hydroxylated m-HfO2(-111) (2.3 terminal OH/nm², 2.3 bridging OH/nm²), reaction O-H* + MoCl5 → O-MoCl4* + HCl (with that O pulled off the surface), lateral cell area 1.31 nm², under 10 Pa of gas
functional: transition-state theory on HSE06-D3(BJ)//r2SCAN+rVV10
remark: r2SCAN+rVV10 missed its lab check on sticking probabilities; a lower path may exist; includes a rearrangement of the surface; other bonds change too; with estimated vibrations
log10 of the site-normalized net reaction rate in s⁻¹ at 150 °C, with competing channels neglected: -2.9
log10 of the site-normalized net reaction rate in s⁻¹ at 250 °C, with competing channels neglected: 0.1
log10 of the site-normalized net reaction rate in s⁻¹ at 350 °C, with competing channels neglected: 2.2
log10 of the site-normalized net reaction rate in s⁻¹ at 450 °C, with competing channels neglected: 3.5

bare TiN(100), reaction [C5H7O2]* + Ru(cymene)(chd) → [C5H7O2]Ru(cymene)* + chd (Ru(cymene)(chd) = (1,3-cyclohexadiene)(p-cymene)ruthenium) at a full inhibitor layer of acetylacetone (enol) (bound by Hacac → C5H7O2* + ½ H2; 3.4 per nm²), 1.78 nm² cell
functional: r2SCAN+rVV10
remark: not checked against measurements; from a constrained structure, not a true saddle
saddle-point energy relative to the isolated reactants: 4.69 eV